Relaxed structures from a DFT study of these cases:
- HfCl4 adsorbed on a full inhibitor layer of 1,3-diisopropylimidazol-2-ylidene (bound by IiPr → C9H15N2* + ½ H2; 1.9 per nm²) on bare Ru(0001)
- the reaction HfCl4 → HfCl3* + Cl* at a full inhibitor layer of 1,3-diisopropylimidazol-2-ylidene (bound by IiPr → C9H15N2* + ½ H2; 1.9 per nm²) on bare Ru(0001)
- the reaction [C9H15N2]* + HfCl4 → Cl* + [C9H15N2]HfCl3* at a full inhibitor layer of 1,3-diisopropylimidazol-2-ylidene (bound by IiPr → C9H15N2* + ½ H2; 1.9 per nm²) on bare Ru(0001)
- HfCl4 adsorbed on a full inhibitor layer of 1,3-diisopropylimidazol-2-ylidene (bound by IiPr → C9H15N2* + ½ H2; 1.9 per nm²), less one molecule per cell, on bare Ru(0001)
- the reaction HfCl4 → HfCl3* + Cl* at a full inhibitor layer of 1,3-diisopropylimidazol-2-ylidene (bound by IiPr → C9H15N2* + ½ H2; 1.9 per nm²), less one molecule per cell, on bare Ru(0001)

They can include metastable forms and reference structures, such as a clean host or a free molecule. Learned potentials proposed many of the starting structures, and made any amorphous part.

A slab (C18Cl4H30HfN4Ru100), relaxed in r2SCAN+rVV10 with the first 50 atoms held:
157
Lattice="13.485 0 0 -6.7425 11.6784 0 0 0 25" pbc="T T F"
Ru 0 1.557 6
Ru 2.697 1.557 6
Ru 5.394 1.557 6
Ru 8.091 1.557 6
Ru 10.788 1.557 6
Ru -1.349 3.893 6
Ru 1.348 3.893 6
Ru 4.045 3.893 6
Ru 6.742 3.893 6
Ru 9.439 3.893 6
Ru -2.697 6.229 6
Ru 0 6.229 6
Ru 2.697 6.229 6
Ru 5.394 6.229 6
Ru 8.091 6.229 6
Ru -4.046 8.564 6
Ru -1.349 8.564 6
Ru 1.348 8.564 6
Ru 4.045 8.564 6
Ru 6.742 8.564 6
Ru -5.394 10.9 6
Ru -2.697 10.9 6
Ru 0 10.9 6
Ru 2.697 10.9 6
Ru 5.394 10.9 6
Ru 1.348 0.779 8.126
Ru 4.045 0.779 8.126
Ru 6.742 0.779 8.126
Ru 9.439 0.779 8.126
Ru 12.136 0.779 8.126
Ru 0 3.114 8.126
Ru 2.697 3.114 8.126
Ru 5.394 3.114 8.126
Ru 8.091 3.114 8.126
Ru 10.788 3.114 8.126
Ru -1.349 5.45 8.126
Ru 1.348 5.45 8.126
Ru 4.045 5.45 8.126
Ru 6.742 5.45 8.126
Ru 9.439 5.45 8.126
Ru -2.697 7.786 8.126
Ru 0 7.786 8.126
Ru 2.697 7.786 8.126
Ru 5.394 7.786 8.126
Ru 8.091 7.786 8.126
Ru -4.046 10.121 8.126
Ru -1.349 10.121 8.126
Ru 1.348 10.121 8.126
Ru 4.045 10.121 8.126
Ru 6.742 10.121 8.126
Ru -1.348 3.887 10.25
Ru 1.352 3.884 10.241
Ru 6.728 3.895 10.21
Ru 9.452 3.879 10.226
Ru -2.686 6.229 10.248
Ru 0.009 6.229 10.249
Ru 2.701 6.237 10.246
Ru 8.088 6.227 10.24
Ru -4.064 8.57 10.247
Ru 4.042 8.572 10.25
Ru 6.74 8.562 10.237
Ru -5.407 10.896 10.243
Ru 0.001 10.901 10.231
Ru 5.389 10.888 10.237
Ru 0.005 1.553 10.258
Ru 2.695 1.563 10.265
Ru 5.401 1.571 10.268
Ru 8.094 1.554 10.266
Ru 10.776 1.566 10.27
Ru 4.041 3.894 10.262
Ru 5.39 6.228 10.251
Ru -1.353 8.561 10.253
Ru 1.35 8.562 10.263
Ru -2.699 10.905 10.251
Ru 2.703 10.896 10.268
Ru 4.048 0.821 12.29
Ru 6.724 0.775 12.346
Ru 12.127 0.787 12.273
Ru -0.023 3.107 12.274
Ru 2.715 3.097 12.301
Ru 5.409 3.114 12.306
Ru 10.813 3.123 12.305
Ru 8.076 3.162 12.308
Ru -1.357 5.418 12.288
Ru 1.322 5.417 12.34
Ru 6.759 5.435 12.282
Ru 9.443 5.395 12.273
Ru 8.137 7.72 12.336
Ru -2.729 7.783 12.295
Ru -0.011 7.774 12.338
Ru 5.447 7.801 12.286
Ru -4.012 10.128 12.335
Ru -1.327 10.129 12.29
Ru 1.353 10.114 12.307
Ru 4.072 10.08 12.296
Ru 1.333 0.827 12.357
Ru 9.493 0.76 12.385
Ru 4.104 5.439 12.357
Ru 2.71 7.821 12.378
Ru 6.713 10.081 12.385
C 2.702 6.491 13.916
C -5.559 10.693 13.88
C -4.211 7.579 14.158
H -3.055 7.586 14.174
Cl -0.127 10.964 14.272
H 12.513 0.442 14.441
H 5.142 7.547 14.447
N 1.098 0.329 14.498
H -1.155 5.242 14.511
N 1.576 5.77 14.488
N 3.881 5.886 14.507
C 0.129 7.803 14.481
N -4.401 10.058 14.495
Hf 8.168 2.397 14.687
H 9.073 6.618 14.654
H 0.886 8.556 14.704
H -0.045 2.722 14.845
H 6.524 5.48 14.823
Cl 9.692 0.525 14.926
H -0.817 8.171 14.888
C -4.588 8.693 15.123
C 2.292 0.513 15.244
C -0.196 0.613 15.21
C 2.12 4.686 15.226
C 3.453 4.754 15.244
C 0.477 6.526 15.203
C 4.85 6.797 15.209
C -3.73 11.066 15.239
H 7.823 8.628 15.321
C -0.719 5.63 15.45
H -2.747 10.895 15.646
H 2.546 1.473 15.663
C -0.273 2.043 15.676
H 1.474 3.949 15.665
H 4.173 4.074 15.673
C 6.075 6.038 15.656
Cl 6.129 2.351 15.939
Cl 9.388 4.035 15.916
H 3.323 8.136 15.946
H 6.266 10.273 15.915
H -1.291 2.26 16.005
H -1.497 6.205 15.954
H 6.822 6.742 16.025
H -0.494 4.762 16.07
H 0.917 6.771 16.184
C 4.15 7.538 16.336
H -2.749 8.65 16.281
C 6.314 11.285 16.324
C -3.828 8.578 16.439
H 0.407 2.232 16.514
H 5.859 5.33 16.458
H 4.859 8.211 16.823
H 5.362 11.501 16.811
H -4.037 7.595 16.864
H 3.772 6.841 17.087
H -6.378 11.336 17.074
H -4.129 9.339 17.162

A slab (C18H30N4Ru100), relaxed in r2SCAN+rVV10 with the first 50 atoms held:
152
Lattice="13.485 0 0 -6.7425 11.6784 0 0 0 25" pbc="T T F"
Ru 0 1.557 6
Ru 2.697 1.557 6
Ru 5.394 1.557 6
Ru 8.091 1.557 6
Ru 10.788 1.557 6
Ru -1.349 3.893 6
Ru 1.348 3.893 6
Ru 4.045 3.893 6
Ru 6.742 3.893 6
Ru 9.439 3.893 6
Ru -2.697 6.229 6
Ru 0 6.229 6
Ru 2.697 6.229 6
Ru 5.394 6.229 6
Ru 8.091 6.229 6
Ru -4.046 8.564 6
Ru -1.349 8.564 6
Ru 1.348 8.564 6
Ru 4.045 8.564 6
Ru 6.742 8.564 6
Ru -5.394 10.9 6
Ru -2.697 10.9 6
Ru 0 10.9 6
Ru 2.697 10.9 6
Ru 5.394 10.9 6
Ru 1.348 0.779 8.126
Ru 4.045 0.779 8.126
Ru 6.742 0.779 8.126
Ru 9.439 0.779 8.126
Ru 12.136 0.779 8.126
Ru 0 3.114 8.126
Ru 2.697 3.114 8.126
Ru 5.394 3.114 8.126
Ru 8.091 3.114 8.126
Ru 10.788 3.114 8.126
Ru -1.349 5.45 8.126
Ru 1.348 5.45 8.126
Ru 4.045 5.45 8.126
Ru 6.742 5.45 8.126
Ru 9.439 5.45 8.126
Ru -2.697 7.786 8.126
Ru 0 7.786 8.126
Ru 2.697 7.786 8.126
Ru 5.394 7.786 8.126
Ru 8.091 7.786 8.126
Ru -4.046 10.121 8.126
Ru -1.349 10.121 8.126
Ru 1.348 10.121 8.126
Ru 4.045 10.121 8.126
Ru 6.742 10.121 8.126
Ru -1.349 3.892 10.249
Ru 1.351 3.89 10.246
Ru 6.745 3.888 10.243
Ru -2.689 6.225 10.244
Ru 0.005 6.232 10.248
Ru 2.7 6.236 10.247
Ru 5.39 6.223 10.249
Ru 8.089 6.229 10.245
Ru -4.063 8.573 10.249
Ru -1.351 8.568 10.242
Ru 4.042 8.571 10.241
Ru 6.738 8.563 10.236
Ru -5.405 10.898 10.243
Ru 5.392 10.892 10.245
Ru 0.003 1.56 10.253
Ru 2.696 1.566 10.263
Ru 5.393 1.559 10.264
Ru 8.092 1.555 10.251
Ru 10.779 1.561 10.252
Ru 4.045 3.892 10.258
Ru 9.442 3.883 10.252
Ru 1.349 8.561 10.251
Ru -2.69 10.906 10.256
Ru -0.001 10.896 10.253
Ru 2.698 10.902 10.258
Ru 4.088 0.804 12.309
Ru 6.74 0.773 12.312
Ru 9.434 0.773 12.309
Ru 12.09 0.793 12.283
Ru -0.021 3.116 12.282
Ru 2.706 3.102 12.303
Ru 5.418 3.098 12.3
Ru 8.091 3.105 12.306
Ru 10.795 3.109 12.306
Ru -1.36 5.419 12.292
Ru 6.76 5.427 12.285
Ru 9.438 5.39 12.28
Ru 8.138 7.726 12.334
Ru -2.723 7.792 12.296
Ru -0.011 7.82 12.34
Ru 5.441 7.807 12.283
Ru -4.003 10.132 12.343
Ru -1.325 10.15 12.289
Ru 1.368 10.137 12.301
Ru 4.052 10.117 12.303
Ru 1.326 0.835 12.358
Ru 1.313 5.434 12.357
Ru 4.103 5.432 12.361
Ru 2.713 7.832 12.369
Ru 6.705 10.079 12.384
C 2.7 6.53 13.918
C -5.583 10.71 13.876
C -4.227 7.593 14.167
H -3.074 7.617 14.187
H 12.478 0.486 14.439
H 5.193 7.495 14.443
N 1.068 0.343 14.504
N 1.553 5.865 14.51
N 3.864 5.889 14.511
C 0.156 7.964 14.475
N -4.435 10.067 14.504
H -1.191 5.467 14.569
H 9.06 6.627 14.655
H 0.908 8.73 14.691
H 6.461 5.343 14.842
H -0.049 2.746 14.866
H -0.793 8.338 14.875
C -4.632 8.703 15.125
C -0.226 0.633 15.21
C 0.495 6.687 15.22
C 4.864 6.765 15.208
C 2.254 0.518 15.263
C 2.057 4.773 15.263
C 3.392 4.785 15.265
H 7.774 8.633 15.296
C -3.772 11.069 15.26
C -0.722 5.827 15.5
H 2.507 1.481 15.676
C -0.281 2.061 15.692
H 1.389 4.059 15.706
H 4.083 4.074 15.688
C 6.059 5.956 15.66
H -2.789 10.895 15.667
H 3.399 8.171 15.936
H 6.221 10.289 15.884
H -1.294 2.287 16.027
H -1.465 6.426 16.029
H 6.846 6.635 15.99
H -0.501 4.95 16.11
H 0.961 6.939 16.187
C 4.201 7.544 16.331
H -2.825 8.66 16.333
C 6.262 11.294 16.308
H 0.405 2.233 16.528
H 5.814 5.298 16.498
C -3.908 8.595 16.462
H 4.939 8.192 16.808
H 5.299 11.504 16.779
H -4.133 7.617 16.891
H 3.795 6.871 17.091
H -6.445 11.335 17.075
H -4.226 9.362 17.172
